DFT results

[rev-vdW-DF2] bare silicon (001) surface with a 2×1 reconstruction, band of the Si-H stretch of SiH bonded to three Si (one mode per cell) at the reacting site after the step Si2H6(g) → Si2H5* + H* (at the two atoms of one dimer (bare Si and bare Si)), slab model with a cell area of 2.4 nm² (remark: the product may have lower forms): average bond length for the stretching mode = 1.507 Å
[r2SCAN+rVV10] Q³ α-cristobalite SiO2(101) surface (4.9 SiOH nm⁻²), band of the O-H stretch of OH bonded to Si (3 modes per cell) at the reacting site before the step O-H* + SiPh(OMe)3 → O-SiPh(OMe)2* + MeOH, slab model with a cell area of 1.6 nm²: average bond length for the stretching mode = 0.964 Å, Cartesian IFC between the bonded atoms in the bond direction = 48.9 eV/Å²